{"compound": "tetragonal ordered Sc3In0.25Al0.75", "space_group": "P4/mmm, #123", "system": "thallium on the aluminum site (site 2 of 2), site fraction 1/6", "method": "DFT-r2SCAN", "average DOS within approximately ±0.4 eV of the Fermi level [states/eV per atom]": 1.331}
{"compound": "Mg6ZnAl", "space_group": "C2/m", "system": "Sn substituting for Zn, 1 in 4", "method": "DFT-PBEsol", "average DOS within approximately ±0.4 eV of the Fermi level [states/eV per atom]": 0.386}
{"compound": "trigonal Nb2C", "space_group": "P-3m1, #164", "system": "gold on the niobium site, site fraction 1/18", "method": "HISS", "average DOS within approximately ±0.4 eV of the Fermi level [states/eV per atom]": 0.224}
{"compound": "tetragonal Ba5Sr4", "space_group": "I4/mmm, #139", "system": "neutral strontium monovacancy, calculated in a cell of 27 atoms", "method": "OFR2", "average DOS within approximately ±0.4 eV of the Fermi level [states/eV per atom]": 1.563}
{"compound": "tetragonal PaP2", "space_group": "P4/nmm, #129", "system": "yttrium on the protactinium site, site fraction 1/8", "method": "EV93", "remark": "doubtful", "average DOS within approximately ±0.4 eV of the Fermi level [states/eV per atom]": 0.684}
{"compound": "tetragonal ErRuAuSn", "space_group": "I-4m2, #119", "method": "DFT-r2SCAN", "average DOS within approximately ±0.4 eV of the Fermi level [states/eV per atom]": 1.047, "spin polarisation in the vicinity of the Fermi level [%]": -42.40, "largest local magnetic moment (spin contribution) [Bohr magnetons]": 2.934}
{"compound": "orthorhombic Co7Pd4Ni5", "space_group": "Pmm2, #25", "system": "iron on the nickel site (next to 2 Co, 8 Ni and 2 Pd), x_Fe = 10%", "method": "DFT-r2SCAN", "average DOS within approximately ±0.4 eV of the Fermi level [states/eV per atom]": 0.917, "spin polarisation in the vicinity of the Fermi level [%]": -71.32, "net spin magnetic moment per cell [Bohr magnetons]": 39.73, "largest local magnetic moment (spin contribution) [Bohr magnetons]": 3.182}
{"compound": "cubic Mg2LaAg", "space_group": "F-43m, #216", "system": "neutral silver monovacancy, calculated in a cell of 64 atoms", "method": "HISS", "average DOS within approximately ±0.4 eV of the Fermi level [states/eV per atom]": 0.536}
{"compound": "trigonal ordered SnS1.5Te0.5", "space_group": "P3m1, #156", "system": "bromine on the sulfur site (site 3 of 6), site fraction 1/18", "method": "HSE06+D3(BJ)", "average DOS within approximately ±0.4 eV of the Fermi level [states/eV per atom]": 0.209}
{"compound": "rhombohedral Al4N2PAs", "space_group": "R3m, #160", "system": "neutral arsenic on the aluminum site (site 4 of 4), calculated in a cell of 32 atoms", "method": "v2-sregTM", "average DOS within approximately ±0.4 eV of the Fermi level [states/eV per atom]": 0.117}
{"compound": "Y8RuIrSe6", "space_group": "Immm", "method": "DFT-r2SCAN", "average DOS within approximately ±0.4 eV of the Fermi level [states/eV per atom]": 0.566, "mixing energy relative to Y4IrSe3 and Y4RuSe3 in the Cmmm structure [meV atom⁻¹]": 2.784}
{"compound": "monoclinic La3Ag5Zn6", "space_group": "C2/m, #12", "system": "neutral zinc monovacancy (6-fold site), calculated in a cell of 28 atoms", "method": "DFT-r2SCAN", "average DOS within approximately ±0.4 eV of the Fermi level [states/eV per atom]": 0.583}
{"compound": "orthorhombic ZrNbB2", "space_group": "Amm2, #38", "system": "neutral niobium on the zirconium site, calculated in a cell of 28 atoms", "method": "v2-sregTM", "average DOS within approximately ±0.4 eV of the Fermi level [states/eV per atom]": 0.369}
{"compound": "monoclinic TiCrP8", "space_group": "C2, #5", "method": "DFT-r2SCAN", "remark": "doubtful", "average DOS within approximately ±0.4 eV of the Fermi level [states/eV per atom]": 0.296, "spin polarisation in the vicinity of the Fermi level [%]": -53.62, "largest local magnetic moment (spin contribution) [Bohr magnetons]": 1.573, "mixing energy relative to CrP4 and TiP4 in the C2/c structure [meV atom⁻¹]": -4.869}
{"compound": "Pd2Cu3Ag2", "space_group": "Cm", "method": "DFT-r2SCAN", "average DOS within approximately ±0.4 eV of the Fermi level [states/eV per atom]": 0.281, "mixing energy relative to Pd2Ag5 and Pd2Cu5 in the C2/m structure [meV atom⁻¹]": 62.72}
{"compound": "orthorhombic NbRhNi", "space_group": "Amm2, #38", "method": "r2SCAN+rVV10", "average DOS within approximately ±0.4 eV of the Fermi level [states/eV per atom]": 0.663}
{"compound": "La2Ni2Ga", "space_group": "Cmmm", "system": "neutral Ni-on-Ga antisite, 30-atom cell", "method": "SOGGA", "average DOS within approximately ±0.4 eV of the Fermi level [states/eV per atom]": 0.807}
{"compound": "Zr2AuAl2", "space_group": "C2/m", "system": "Ga substituting for Au, 1 in 6", "method": "DFT-r2SCAN", "average DOS within approximately ±0.4 eV of the Fermi level [states/eV per atom]": 0.547}
{"compound": "hexagonal TiCoSi", "space_group": "P-62m, #189", "system": "tantalum on the titanium site, site fraction 1/9", "method": "DFT-HSE06", "average DOS within approximately ±0.4 eV of the Fermi level [states/eV per atom]": 0.323}
{"compound": "zeta′-Au5Sn", "system": "calcium on the tin site, site fraction 1/4", "method": "DFT-r2SCAN", "average DOS within approximately ±0.4 eV of the Fermi level [states/eV per atom]": 0.274}
{"compound": "trigonal SrAgCu2Sb2", "space_group": "P-3m1, #164", "system": "gallium on the antimony site, site fraction 1/8", "method": "r2SCAN+SOC", "average DOS within approximately ±0.4 eV of the Fermi level [states/eV per atom]": 0.358}
{"compound": "triclinic Pd9PtAl4", "space_group": "P1, #1", "system": "pair in the far arrangement", "method": "DFT-r2SCAN", "average DOS within approximately ±0.4 eV of the Fermi level [states/eV per atom]": 0.342}
{"compound": "orthorhombic Y3ZrAs4", "space_group": "Cmmm, #65", "system": "antimony on the arsenic site (next to 4 Y and 2 Zr), site fraction 1/16", "method": "DFT-PBEsol", "average DOS within approximately ±0.4 eV of the Fermi level [states/eV per atom]": 0.269}
{"compound": "Hf2Ti3C4", "space_group": "C2/m", "system": "B substituting for C (next to 1 Hf and 5 Ti), 1 in 12", "method": "DFT-r2SCAN", "average DOS within approximately ±0.4 eV of the Fermi level [states/eV per atom]": 0.265}